DFT results

Crystal & Symmetry & Case & Functional & Remark & Result \\
\hline
α-cristobalite SiO$_2$(101) surface with 4.9 single silanol groups per nm² & - & band of the O-H stretch of hydrogen-bonded OH bonded to Si (the lower in wavenumber of 2 such; one mode per cell) at the reacting site after the step O-SiH3* + H2O → O-SiH2(OH)* + H2 (earlier: SiH3(NiPr2) binds at O-H and loses NiPr2 as HNiPr2), 1.6 nm² cell & r2SCAN+rVV10 & the product may have lower forms & mean internuclear distance r of the bonds taking part in the stretch 0.979 Å; k$_∥$ (Cartesian, interatomic, along the bond) 41.1 eV/Å²; d(H···O) 1.80 Å \\
CoSi$_2$ & Fm$\bar{3}$m, No. 225 & fluorite-type structure, under a constant hydrostatic pressure of 4 GPa, in shear on (001) along [110], other stresses relaxed, stress and strain counted from the hydrostatic state & RPBE & - & shear stress based on instantaneous area at a shear strain γ of 1.4% 1.26 GPa; shear stress based on instantaneous area at a shear strain γ of 3.5% 3.12 GPa; shear stress based on instantaneous area at a shear strain γ of 7% 5.95 GPa; shear stress based on instantaneous area at a shear strain γ of 10.5% 8.03 GPa \\
elementary step Me-amd_ads + H$_2$O_ads → HMe-amd_ads + OH_ads on the (0001) facet of Ru & - & HMe-amd: N,N'-dimethylacetamidine, Me-amd: N,N'-dimethylacetamidinate & harmonic transition-state theory on rev-vdW-DF2 & this method missed its lab check on barriers & log₁₀(k$_1$/s⁻¹), forward step, per site with θ = 1 for each adsorbed reactant, T = 200 °C 9.6; log₁₀(k$_1$/s⁻¹), forward step, per site with θ = 1 for each adsorbed reactant, T = 300 °C 9.8; log₁₀(k$_1$/s⁻¹), forward step, per site with θ = 1 for each adsorbed reactant, T = 400 °C 9.8; log10 of the reverse rate constant in s⁻¹ at 300 °C, per site at unit coverages 10.7 \\
amorphous In-Ga-Zn oxide (In:Ga:Zn = 1:1:4) & - & O atom (bonded to 1 In and 3 Zn; 3.03 Å from the defect) at an O vacancy (charge +2; the missing O was bonded to 1 Ga and 3 Zn; nearest metals Zn at 1.8 Å, Zn at 2.3 Å, Zn at 2.3 Å, Ga at 2.3 Å and Ga at 3.2 Å) & HSE06 on r2SCAN geometries & such values missed their lab check; a learned potential made the glass; includes a lasting rearrangement of the glass & ¹⁷O NMR quadrupolar coupling parameter C_Q 3.92 MHz \\
low-density a-InGaZnO$_4$ model with ρ = 4.75 g·cm⁻³ & - & O atom (bonded to 2 Ga and 1 Zn; 3.13 Å from the defect) at an O vacancy (charge 0; the missing O was bonded to 2 In and 1 Ga; nearest metals Ga at 1.9 Å, In at 1.9 Å, In at 2.4 Å, Zn at 3.3 Å and Zn at 3.4 Å) & LAK on r2SCAN geometries & such values missed their lab check; a learned potential made the glass; the structure isn't a minimum in HSE06 & ¹⁷O NMR quadrupolar coupling parameter C_Q 5.27 MHz \\
diamond cubic Si & - & Pd on a lattice site, charge -1, spin 1/2, about C1 symmetry, nucleus: Si with 4 Si at 2.34 to 2.36 Å, 3.85 Å from the atom with the most spin & DD-PBE0 on HSE06 geometries & not the lowest state that a search found; the ground state is unsure; rough, as it's sensitive to the k-mesh; the isotropic part lacks core polarization & ²⁹Si isotropic hyperfine coupling constant -24.1 MHz; anisotropic part b of the silicon-29 hyperfine interaction (where A∥ = a + 2b) -3.22 MHz \\
Ge & Fd$\bar{3}$m, No. 227 & Sb_Ge at the ESF on the (111) plane, charge +1, relative to its site in the bulk & PBEsol on rescaled r2SCAN geometries (VASP) & not checked against measurements & relative energy of the site with local cubic stacking at a distance of 1.2 Å from the middle of the fault -0.025 eV; E$_{seg}$ (hexagonal stacking, 2.0 Å from the fault midplane) -0.052 eV \\
gas-phase reaction GeH3(NEtMe) → GeH2(NEtMe) + H & - & - & CCSD(T)//PBE0-D3(BJ) & - & bond dissociation enthalpy at 298 K 336.5 kJ/mol \\
InNi$_2$Lu$_2$ & Cmmm, No. 65 & r2SCAN structure, axes c < a < b & PBEsol + Boltzmann transport with a constant mean free path & not checked against measurements & transverse ordinary magnetoresistance Δρ/ρ$_0$ (three-axis mean, B × mean free path = 100 T·nm) 1.9 %; transverse ordinary magnetoresistance Δρ/ρ$_0$ (three-axis mean, B × mean free path = 1000 T·nm) 48 %; longitudinal orbital magnetoresistance Δρ/ρ at Bℓ = 100 T nm, averaged over three axes 0.78 %; longitudinal orbital magnetoresistance Δρ/ρ at Bℓ = 1000 T nm, averaged over three axes 15 % \\
initially unpassivated copper (110) surface with hydrogen adsorbed to an areal density of 22.3 atoms/nm² & - & removal of one surface atom as Cu(g), 0.72 nm² cell & RPBE//r2SCAN+rVV10 & not checked against measurements; an upper bound & removal energy at the easiest site found, with any ligands taken from the surface 3.17 eV \\
gas-phase dissociative electron attachment e⁻ + ZnMeF → ZnF⁻ + CH3 & - & - & B2GP-PLYP-D3(BJ)//ωB97X-D3(BJ) & not checked against measurements & thermochemical onset at 0 K 1.28 eV \\
rhombohedral InSe & - & F substitutional on Se, on the 3a site with 3 In neighbours at a mean 2.65 Å & r2SCAN+rVV10 with HSE06 band edges & this method missed its lab check & ε(+/-) − E$_v$ 0.84 eV; E$_c$ − ε(+/-) 0.31 eV \\